First-principles data

monoclinic HfO2 in P21/c, F on O's site next to Lu on Hf's site, charge -1, spin 1/2, on the O site with 3 Hf at a mean 2.08 Å, about C1 symmetry, nucleus: Hf with 7 O at 2.05 to 2.24 Å, 3.38 Å from the atom with the most spin
functional: r²SCAN on HSE06 geometries
remark: hardly checked against measurements for such a metal; the orbital term is left out, and may be large; the isotropic part lacks core polarization
Hf-177 isotropic HFCC: 14.3 MHz
axial part (A∥ − A_iso)/2 of the ¹⁷⁷Hf hyperfine tensor: -0.96 MHz

ordered Hf0.5Zr0.5O2 in No. 7, La_Hf-La_Zr, polar orthorhombic phase, Hf and Zr in alternate (001) planes, charge -1, spin 1/2, about C1 symmetry, nucleus: Hf with 7 O at 1.99 to 2.23 Å, 2.21 Å from the atom with the most spin
functional: HSE06
remark: this charge is never the stable one; the defect's images may have set the spin's place; the isotropic part lacks core polarization
Hf-177 isotropic HFCC: -23.8 MHz
axial part (A∥ − A_iso)/2 of the ¹⁷⁷Hf hyperfine tensor: -0.80 MHz